First-principles data

Calculations on the (11-20) face of trigonal potassium sodium copper telluride (KNaCu2Te2) [P-3m1, no. 164] (t_film = 11.0 Å) with PBEsol+D3(BJ) (remark: doubtful: it includes the strain energy of another functional's geometry) yield a specific surface energy of 0.7 J/m2. Calculations on the (100) face of tetragonal SrMg2Ag4 intermetallic [I4/mmm, no. 139] (t_film = 3.6 Å) with PET-OMAD-S (machine-learned potential) yield a specific surface energy of 1.0 J/m2. With PET-MAD-S 1.6 (machine-learned potential), we obtain for the (0001) face of rhombohedral YAgSSe [R-3m, no. 166] (t_film = 10.9 Å) a specific surface energy of 0.4 J/m2. Calculations on the (010) surface of ThTlTe2Br [P21/m] (8.9 Å film) with N12-SX (remark: doubtful: it includes the strain energy of another functional's geometry) yield a specific surface energy of 0.3 J/m2. Calculations on the (001) face of orthorhombic AuAg intermetallic [Pmma, no. 51] (t_film = 10.0 Å) with HSE06 (remark: doubtful: it includes the strain energy of another functional's geometry) yield a specific surface energy of 0.8 J/m2. Calculations on the (100) face of tetragonal ordered In0.8Al0.2N [I-4m2, no. 119] (t_film = 5.1 Å) with PBEsol (remark: doubtful: the cells may differ in a second way, such as a distortion that only some of them made, so their differences needn't come from the stated change) yield a specific surface energy of 1.6 J/m2. With PET-OMat-S (machine-learned potential), we obtain for the (001) face of orthorhombic V3Mo intermetallic [Cmcm, no. 63] (t_film = 8.6 Å) a specific surface energy of 2.4 J/m2. Calculations on the (110) surface of Pt2Pd3Cu [P4/mmm] (7.8 Å film) with r²SCAN yield a specific surface energy of 1.8 J/m2. Calculations on the (110) face of tetragonal Sc3Ru2Ir intermetallic [P4/mmm, no. 123] (t_film = 9.0 Å) with PET-OMAD-S (machine-learned potential) yield a specific surface energy of 2.1 J/m2. Calculations on the (110) face of half-Heusler TaCoSn (t_film = 4.2 Å) with PBEsol yield a specific surface energy of 2.2 J/m2. With r²SCAN, we obtain for the (101) face of tetragonal niobium boride (Nb3B2) [P4/mbm, no. 127] (t_film = 7.2 Å) a specific surface energy of 3.4 J/m2. Calculations on the (110) surface of Ti6C3O2 [C2/m] (4.3 Å film) with HSE06 (remark: doubtful: it includes the strain energy of another functional's geometry) yield a specific surface energy of 2.8 J/m2. With r2SCAN+SOC, we obtain for the (100) surface of Ta3NbV [C2/m] (6.6 Å film) (remark: doubtful: it includes the strain energy of another functional's geometry) a specific surface energy of 2.8 J/m2. With LDA, we obtain for the (010) face of orthorhombic Ti6RuCu5 intermetallic [Cmm2, no. 35] (t_film = 19.6 Å) (remark: doubtful: it includes the strain energy of another functional's geometry) a specific surface energy of 2.2 J/m2. With r²SCAN, we obtain for the (001) face of orthorhombic tantalum niobium germanide (TaNbGe) [Pnma, no. 62] (t_film = 4.2 Å) a specific surface energy of 2.3 J/m2. With rev-vdW-DF2, we obtain for the (010) face of triclinic lead tin sulfide (Pb5Sn2S7) [P-1, no. 2] (t_film = 13.0 Å) (remark: doubtful: it includes the strain energy of another functional's geometry) a specific surface energy of 0.4 J/m2. With rev-vdW-DF2, we obtain for the (110) face of tetragonal MoRh4 intermetallic [I4/m, no. 87] (t_film = 4.3 Å) (remark: doubtful: it includes the strain energy of another functional's geometry) a specific surface energy of 3.0 J/m2. With HISS, we obtain for the (10-10) face of hexagonal BaPdIn intermetallic [P-62m, no. 189] (t_film = 13.4 Å) (remark: doubtful: it includes the strain energy of another functional's geometry) a specific surface energy of 0.5 J/m2. Calculations on the (010) surface of SrAgBiSe3 [P21/m] (10.4 Å film) with HSE06 yield a specific surface energy of 0.4 J/m2. Calculations on the (100) face of tetragonal barium silver gallium germanide (BaAgGaGe2) [I-4m2, no. 119] (t_film = 9.2 Å) with PBEsol yield a specific surface energy of 0.7 J/m2. With LDA, we obtain for the (11-20) face of rhombohedral titanium gallium nitride (Ti2GaN) [R3m, no. 160] (t_film = 5.9 Å) (remark: doubtful: it includes the strain energy of another functional's geometry) a specific surface energy of 2.4 J/m2. Calculations on the (100) surface of Ti2Ag3 [P4/nmm] (10.0 Å film) with HSE06 (remark: doubtful: it includes the strain energy of another functional's geometry) yield a specific surface energy of 1.4 J/m2. With PET-OMat-S (machine-learned potential), we obtain for the (11-20) surface of delafossite PdCoO2 [R-3m] (8.4 Å film) a specific surface energy of 1.2 J/m2. Calculations on the (100) face of orthorhombic Sc2Se2Te [Immm, no. 71] (t_film = 5.9 Å) with PBEsol yield a specific surface energy of 1.0 J/m2.